Task: estimate the ωB97M-V//ωB97X-D3(BJ) result for the gas-phase F-loss channel [GeHF3]⁺ → [GeHF2]⁺ + F (remark: not checked against measurements).
Answer: 0 K dissociation energy 1.13 eV

Task: estimate the r2SCAN+rVV10 result for wurtzite GaN alloyed with Zn and Ti at 8.33% and 8.33% of the cation sites, respectively ((0001) film, in-plane biaxial strain -2%, a single quasi-random Ga40Zn4Ti4N48 configuration) (remark: not checked against measurements).
Answer: √(C33^D/ρ) 8.15 km s⁻¹

Q: What does HSE06 (relaxed in HSE06) give for substitutional N on the O site in amorphous In-Ga-O (In:Ga = 1:2) (O site with Ga–O = 1.82 Å and In–O = 2.10, 2.21 Å before defect formation) (remark: a learned potential made the glass; not checked against measurements, and a related check on crystals missed; one site in one model)?
A: The energy of reaction of ½N2 with the oxygen vacancy of charge 0 to give a filled site of charge -1 (Fermi level at the bottom of the conduction band, negative if energetically favourable) is 0.24 eV and the energy of reaction of ½N2 with the oxygen vacancy of charge +2 to give a filled site of charge -1 (Fermi level at the bottom of the conduction band, negative if energetically favourable) is -0.48 eV.

Task: estimate the DFT (r2SCAN) result for Pt at the Ga position in GaN (gallium nitride) (total spin moment of 3 μB in the 0 charge state and 2 μB in the -1 charge state) (remark: this method missed its lab check).
Answer: E(-/0) - E_VBM 1.91 eV and E_CBM - E(-/0) 0.46 eV

Q: What does ωB97M-V/SMD//B3LYP-D4 with no outer waters give for the [In(HO2)(H2O)5]2+ cation in aqueous media (octahedral, singlet, ligand bound by 1 O, protonated at O; ligand, in any protonation state: peroxide)?
A: The HOMO level is -10.024 eV, the lowest virtual orbital energy εL (possibly a diffuse state) is -0.066 eV, the continuum-model energy of solvation is -1016.8 kJ/mol and the electric dipole moment with respect to the center of mass is 13.27 D.

Q: What does binary-encounter-Bethe (BEB) theory on Hartree-Fock orbitals with an ωB97M-V threshold give for gaseous ZrCl4(C2H4) (name: tetrachloro(ethylene)zirconium) (remark: not checked against measurements; Hartree-Fock's electronic state may differ from DFT's)?
A: The total ionisation cross section σ_ion for 12 eV electrons is 0.139 Å², the total ionisation cross section σ_ion for 15 eV electrons is 1.84 Å², the total ionisation cross section σ_ion for 20 eV electrons is 6.83 Å², the total ionisation cross section σ_ion for 30 eV electrons is 13.5 Å², the total ionisation cross section σ_ion for 50 eV electrons is 19.0 Å² and the total ionisation cross section σ_ion for 70 eV electrons is 20.1 Å².

Q: What does rev-vdW-DF2 give for an ordered monolayer of the phosphonic acid C10H6F17O3P (R-PO(OH)2 → RPO3* + H2, R = 1H,1H,2H,2H-perfluorodecyl) on unfunctionalized TiN(100) (grafting density 3.2 molecules/nm², 2 per simulation cell) (remark: this kind of calculation missed its lab check; such changes were mostly too negative)?
A: The work function change upon coating is 2.74 eV.

Q: What does RPBE + dilute-defect thermodynamics give for Si on the Hf site in HfSi2 (hafnium disilicide) (Cmcm) (remark: not checked against measurements)?
A: The E_f^eff (300 °C, stoichiometric) is 1.45 eV, the Arrhenius formation energy at 300 °C in Hf-rich material (0.2 at.% excess Hf) is 3.15 eV and the Arrhenius formation energy at 300 °C in Si-rich material (0.2 at.% excess Si) is 0.60 eV.

Task: estimate the DFT (r2SCAN) result for an O atom (bonded to 2 In and 1 Ga at 1.92 to 2.14 Å) in amorphous InGaZnO4 of low density (5.53 g/cm³) (defect-free, quenched sample 4) (remark: such values missed their lab check; a learned potential made the glass).
Answer: ¹⁷O quadrupole coupling C_Q (eQV_zz/h) 4.77 MHz and EFG asymmetry parameter η 0.46

Q: What does rev-vdW-DF2 give for the band of the symmetric N-H stretch of weakly hydrogen-bonded NH2 bonded to Al (3 modes per cell) at the reacting site before the step N-H* + Hf(NEtMe)4 → N-Hf(NEtMe)3* + HNEtMe on AlN(10-10) slab with a single H adsorbed on every top-layer N and a single NH2 on every top-layer Al (simulation cell of 0.9 nm²) (remark: not checked against measurements)?
A: The IR intensity per cell with the field normal to the surface is 0.5 km/mol.

Q: What does RPBE//r2SCAN+rVV10 give for an inhibitor layer of 1,3-dimethylimidazol-2-ylidene (bound by IMe → C5H7N2* + ½ H2) on bare Ru(0001) slab (supercell area of 1.57 nm²) (remark: r2SCAN+rVV10 missed its lab check on layers' densities and losses)?
A: The saturation coverage, until sites run out or further molecules gain over 2.0 eV less than the first is 3.2 molecules per nm².

Q: What does ωB97M-V/SMD//B3LYP-D4 with no outer waters give for the aqueous conversion of [WOCl2(OH)(H2O)2] (distorted octahedral, doublet) to [WOCl2(OH)(H2O)] (square pyramidal, doublet) (stoichiometry completed with H₂O(l)) (remark: not checked against measurements)?
A: The standard Gibbs energy change at 25 °C is 20.4 kJ/mol.

Q: What does r2SCAN+rVV10 give for perovskite-structured KNbO3 (pseudomorphic (001) layer, equibiaxial strain -2%, crystal symmetry P4mm, pseudocubic axis convention a ≤ b) (remark: not checked against measurements)?
A: The unit cell parameter a is 3.927 Å, the b lattice parameter is 3.927 Å, the c-axis lattice constant is 4.122 Å, the Vf.u. is 63.56 Å^3 and the average cation–anion–cation bond angle between linked octahedra is 172.1 °.

Q: What does ωB97M-V//ωB97X-D3(BJ) give for SiCl3(OH)⁻(g) → SiCl2(OH)⁻(g) + Cl(g) (remark: not checked against measurements)?
A: The 0 K dissociation energy is 2.59 eV.

Q: What does CCSD(T)//PBE0-D3(BJ) give for the gas-phase reaction LuF3 → LuF2 + F (remark: not checked against measurements)?
A: The DH_298 (bond dissociation enthalpy) is 621.1 kJ/mol.

Task: estimate the DD-PBE0 on r2SCAN geometries result for an extra Ru atom in amorphous TiO2 (charge +4, Fermi level at mid-gap, mean over cells' lowest sites) (remark: not checked against measurements; a learned potential made the glass).
Answer: solution energy (atomic Ru reference) -6.44 eV

Q: What does HSE06-D3(BJ)//r2SCAN+rVV10 with a ωB97M-V cluster correction give for the etch step (*O)2SiF2 + HF(g) → (*O)SiF3 + *OH (HF breaking the Si-O back bond; once the site has reacted with 1 HF) on a-SiO2 (1.4 free OH nm⁻²) (site: Si, initial bonds: F 1.58 Å, F 1.58 Å, O 1.59 Å, O 1.60 Å, bond broken: 1.60 Å, cell area: 1.45 nm²) (remark: not checked against measurements; one patch of a glass that a learned potential made; one site of one small amorphous model; the surface is metastable, as it has a lower form)?
A: The E_ads of the reactant (negative if bound) is -0.43 eV and the reaction energy ΔEr (product relative to isolated reactants) is -0.37 eV.

Q: What does RPBE give for Ru substituting for Al at the Σ9 (221)[1-10] symmetric tilt grain boundary in CsCl-type RuAl (1.25 solute atoms per nm²) (remark: not checked against measurements)?
A: The minimum E_seg with respect to an equivalent bulk RuAl site (negative if bound) is -0.44 eV.

Task: estimate the r2SCAN+rVV10 result for a 2-atom Ni cluster on graphene (unreacted with the surface) (remark: this method missed its lab check).
Answer: energy of the heaped or upright form less the flat-lying form -0.31 eV

Task: estimate the r2SCAN+rVV10 result for P42/nmc tetragonal Hf0.5Zr0.5O2, Al on 6.25% of cation sites, compensating O vacancies on 1.56% of O sites (on a (111) polar-phase template at -1% epitaxial strain, in its own energetically favored orientation, one Hf15Zr15Al2O63 quasirandom configuration) (remark: not checked against measurements; the tetragonal cell is distorted, and is tetragonal only on average).
Answer: shortest axis of the pseudocubic unit cell 5.049 Å, pseudocubic lattice parameter bpc, with apc ≤ bpc ≤ cpc 5.072 Å and longest pseudocubic lattice parameter 5.187 Å

Task: estimate the hybrid DFT (HSE06) result for wurtzite GaN:Zr with 12.5% cation-site substitution and 4.17% of cation sites vacant for charge compensation (stress-free, Ga40Zr6N48 SQS supercell, one configuration) (remark: not checked against measurements).
Answer: electromechanical coupling factor kt² 5.3 %

Q: What does transition-state theory on optB88-vdW//r2SCAN+rVV10 give for (ethylcyclopentadienyl)(pyrrolyl)ruthenium adsorbed on amorphous Si3N4 surface with 4.3 NH2 nm⁻² and 4.3 NH nm⁻² (supercell area of 1.16 nm²) (remark: not checked against measurements; one patch of a glass that a learned potential made; the slab has a lower form)?
A: The Arrhenius E_des for intact molecular desorption at 250 °C is 1.00 eV, the log10 of the molecular desorption rate constant in s⁻¹ at 150 °C is 5.9, the log10 of the molecular desorption rate constant in s⁻¹ at 250 °C is 8.2, the log10 of the molecular desorption rate constant in s⁻¹ at 350 °C is 9.8 and the log10 of the molecular desorption rate constant in s⁻¹ at 450 °C is 10.9.

Task: estimate the scalar-relativistic CCSD(T) result for an isolated neutral Zr–Sn atom pair (lowest state found, E(AB) − E(A) − E(B)) (remark: not checked against measurements).
Answer: interaction potential at an internuclear distance of 1.6 Å 21.69 eV, interaction potential at an internuclear distance of 2 Å 2.676 eV, interaction potential at an internuclear distance of 2.2 Å -0.340 eV and interaction potential at an internuclear distance of 2.4 Å -1.438 eV

Task: estimate the ωB97M-V//r2SCAN+rVV10 result for the reaction O-[C6H11]* + HfCp(NMe2)3 → O-Hf(C5H5)(NMe2)2* + [C6H11]NMe2 (HfCp(NMe2)3 = (cyclopentadienyl)tris(dimethylamido)hafnium) at a full inhibitor layer of 3-hexyne (bound by hexyne + H* → C6H11*; 2.5 per nm²) on a-HfO2 (6.7 OH/nm²) (supercell area of 1.19 nm²) (remark: not checked against measurements; one patch of a glass that a learned potential made).
Answer: reaction energy with the products still adsorbed, referenced to the separated reactants -1.04 eV

Task: estimate the PBE0-D3(BJ) on r2SCAN+rVV10 geometries result for the reaction Si-C + H2 → Si-H + H-C of one molecule with one Si-C bond in amorphous SiBCN containing 8 atomic percent hydrogen (modeled as Si28B24N54C8H10) (single bond of length 1.82 Å chosen for a low saddle-point energy, nearest neighbours 3 N and 1 C for the attacked Si, 1 B and 2 Si for the leaving C, angles to the bond at the latter 106° and 133°) (remark: barely checked against measurements; the glass is a bond-switching model; other bonds change too; this glass's gap and easiest reactions may be those of defects; probably about 0.2 eV too low, to judge by coupled cluster on molecules; the attacked bond doesn't fully break).
Answer: E_act with respect to the molecule's most favorable state next to the bond 1.56 eV

Q: What does rev-vdW-DF2//r2SCAN+rVV10 give for the removal of one surface atom as InCl(g) on initially bare InP(110), after adsorbing 4.1 Cl per nm² (1.47 nm² cell) (remark: not checked against measurements; a rebuilt layer, which a real surface needn't reach; an upper bound)?
A: The E_removal (easiest site found, any ligands from the surface) is 2.00 eV.

Q: What does DFT (r2SCAN) give for a Zn atom (bonded to 4 O at 1.96 to 2.13 Å) in amorphous In-Ga-Zn-O (In:Ga:Zn = 5:1:3) (pristine structure from quench run 1) (remark: such values missed their lab check; a learned potential made the glass; the sign means little, as η is near 1)?
A: The ⁶⁷Zn NQCC (C_Q) is 15.6 MHz and the EFG asymmetry parameter η is 0.91.

Q: What does DFT (PBEsol) give for rock salt Al0.67Sc0.33N with Ge on 18.8% of the cation sites and compensating vacancies on 6.25% of the cation sites (stress-free, one quasi-random Al20Sc16Ge9N48 cell) (remark: the same calculation in HSE06 missed its lab check)?
A: The theoretical band-gap energy (counting any defect levels) is 1.0 eV.

Task: estimate the ωB97M-V//r2SCAN+rVV10 result for the BF3/Si(100) adsorption system, bare p(2×2) substrate with buckled dimers (non-dissociative adsorption, θ = 0.85 nm⁻²) (remark: the same calculation in r2SCAN+rVV10 missed its lab check; at best metastable, as a reacted form is lower in r2SCAN+rVV10).
Answer: adsorption energy (negative if bound) -0.27 eV

Task: estimate the r2SCAN+rVV10//rev-vdW-DF2 result for CH3NC(CH3)NCO* on Cu(111) (remark: the same calculation in rev-vdW-DF2 missed its lab check on binding energies).
Answer: free energy of adsorption with harmonic vibrational contributions at 200 °C and 10 Pa -0.26 eV, free energy of adsorption with harmonic vibrational contributions at 300 °C and 10 Pa 0.03 eV and free energy of adsorption with harmonic vibrational contributions at 400 °C and 10 Pa 0.31 eV

Task: estimate the HISS + transition-state theory with r2SCAN prefactors result for V_O in a-Ga-Zn-O (Ga:Zn = 1:2) (independent structural model 7 with 156 atoms) (remark: a learned potential made the glass; not checked against measurements; corrected for the glass's own relaxation).
Answer: base-10 logarithm of the defect diffusivity in cm²/s at 100 °C in the +2 charge state -21.9, base-10 logarithm of the defect diffusivity in cm²/s at 200 °C in the +2 charge state -17.4, base-10 logarithm of the defect diffusivity in cm²/s at 300 °C in the +2 charge state -14.5 and base-10 logarithm of the defect diffusivity in cm²/s at 400 °C in the +2 charge state -12.5

Task: estimate the scalar-relativistic r2SCAN result for an isolated pair of neutral Cu and In atoms (lowest electronic state found, relative to the separate atoms) (remark: not checked against measurements).
Answer: interaction potential at an internuclear distance of 0.7 Å 649.4 eV, interaction potential at an internuclear distance of 0.8 Å 397.1 eV, interaction potential at an internuclear distance of 0.9 Å 250.2 eV, interaction potential at an internuclear distance of 1 Å 158.9 eV, interaction potential at an internuclear distance of 1.1 Å 100.1 eV and interaction potential at an internuclear distance of 1.2 Å 62.80 eV